Computed values

orthorhombic Pt₅Al₃ in No. 55, gold substitutional on platinum (AuPt) (next to 5 Al and 7 Pt), on 1 of 20 sublattice sites
functional: DFT-HSE06
substitution energy: 1.33 eV

orthorhombic Ba₄PdAg₃ in No. 25, gold substitutional on palladium (AuPd), on 1 of 4 sublattice sites
functional: DFT-r2SCAN
substitution energy: -0.43 eV

trigonal Zr₃S₂Te₄ in No. 156, bismuth substitutional on zirconium (BiZr) (site 2 of 3), on 1 of 12 sublattice sites
functional: r2SCAN+D3(BJ)-ATM
substitution energy: 3.66 eV

tetragonal Cs₂MoOBr₅ in No. 107, nitrogen substitutional on oxygen (NO), on 1 of 4 sublattice sites
functional: DFT (LDA)
remark: doubtful: it includes the strain energy of another functional's geometry
substitution energy: 2.88 eV

D019 MoIr₃, strontium substitutional on molybdenum (SrMo), on 1 of 6 sublattice sites
functional: TPSS
remark: doubtful: it includes the strain energy of another functional's geometry
substitution energy: 3.18 eV

tetragonal Pt₃Al in No. 127, copper substitutional on platinum (CuPt) (site 2 of 3), on 1 of 24 sublattice sites
functional: DFT-PBEsol
substitution energy: 0.23 eV

ScAg5 in P4/mmm, Zn substituting for Ag (next to 9 Ag and 1 Sc), 1 in 20
functional: r2SCAN+SOC
remark: doubtful: it includes the strain energy of another functional's geometry
substitution energy: -0.07 eV

orthorhombic YCu₄ in No. 69, zirconium substitutional on yttrium (ZrY), on 1 of 6 sublattice sites
functional: DFT-PBEsol
substitution energy: 0.29 eV

HfNi2Si2 in I4/mmm, In substituting for Si, 1 in 10
functional: PET-MAD-S 1.6 (machine-learned potential)
substitution energy: 2.42 eV

rhombohedral Ga₇Te₁₀ in No. 155, indium substitutional on gallium (InGa) (site 1 of 3), on 1 of 14 sublattice sites
functional: SevenNet-l3i5 (machine-learned potential)
substitution energy: 0.06 eV

Hf2TiO6 in P42/mnm, Sb substituting for Ti, 1 in 4
functional: DFT-HSE06
substitution energy: 6.99 eV

orthorhombic PuOsB₂ in No. 62, tantalum substitutional on plutonium (TaPu), on 1 of 8 sublattice sites
functional: DFT-r2SCAN
remark: doubtful: it includes the strain energy of another functional's geometry
substitution energy: 0.91 eV

monoclinic Y₂O₃ in No. 12, tantalum substitutional on yttrium (TaY) (site 2 of 3), on 1 of 18 sublattice sites
functional: DFT-PBEsol
substitution energy: 4.96 eV

InAl3N4 in P21, Si substituting for N (site 1 of 4), 1 in 16
functional: DFT-HSE06
substitution energy: 6.87 eV

triclinic SrAu₁₀Al₂ in No. 2, palladium substitutional on gold (PdAu) (next to 2 Al, 7 Au and 1 Sr), on 1 of 20 sublattice sites
functional: MACE-MPA-0 (machine-learned potential)
substitution energy: -0.36 eV

monoclinic SbAs₃Te₆ in No. 11, sulfur substitutional on antimony (SSb), on 1 of 4 sublattice sites
functional: HSE06+D3(BJ)
remark: doubtful: it includes the strain energy of another functional's geometry
substitution energy: 1.43 eV

Ti3MnRh2 in P4/mmm, Mo substituting for Ti (14-fold site), 1 in 12
functional: DFT-PBEsol
substitution energy: 1.51 eV

monoclinic NiWO₄ in No. 13, selenium substitutional on oxygen (SeO) (next to 1 Ni and 2 W), on 1 of 16 sublattice sites
functional: DFT-r2SCAN
remark: not the ground state
substitution energy: 5.00 eV

orthorhombic Ti₅Mo₃ in No. 25, manganese substitutional on titanium (MnTi) (site 1 of 4), on 1 of 20 sublattice sites
functional: DFT-r2SCAN
substitution energy: 0.49 eV

tetragonal Pt₂NiAl₃ in No. 115, gallium substitutional on platinum (GaPt), on 1 of 8 sublattice sites
functional: PET-MAD-S 1.6 (machine-learned potential)
substitution energy: 1.77 eV

delta′-NbN in P63/mmc, Pd substituting for Nb, 1 in 18
functional: DFT-HSE06
substitution energy: 4.25 eV

orthorhombic RuIrO₄ in No. 65, chlorine substitutional on oxygen (ClO) (next to 2 Ir and 1 Ru), on 1 of 16 sublattice sites
functional: vdW-DF-cx
remark: doubtful: it includes the strain energy of another functional's geometry
substitution energy: 2.84 eV

cubic VRh₃ in No. 221, silver substitutional on rhodium (Ag_Rh), on 1 of 24 sublattice sites
functional: DFT-HSE06
substitution energy: 1.98 eV

monoclinic TiHf₂TaSe₈ in No. 10, tellurium substitutional on selenium (TeSe) (site 2 of 4), on 1 of 16 sublattice sites
functional: r2SCAN+D3(BJ)
substitution energy: 0.70 eV